DFT results

compound; symmetry; case; theory; remark; equilibrium Ea for Hf-vacancy-assisted diffusion from the ground-state site, Hf-rich [eV]; activation energy for N-vacancy-mediated diffusion at equilibrium under Hf-rich conditions, referenced to the most stable site [eV]; activation energy for Hf-vacancy-mediated diffusion at equilibrium under N-rich conditions, referenced to the most stable site [eV]; equilibrium Ea for N-vacancy-assisted diffusion from the ground-state site, N-rich [eV]
hafnium nitride; No. 225; solute Be atoms, element-rich limits at μi = μi(pure element) or where a vacancy formation energy reaches zero, other compounds neglected; RPBE on r2SCAN geometries; the same calculation in r2SCAN missed its lab check; 4.29; 3.63; 2.88; 5.29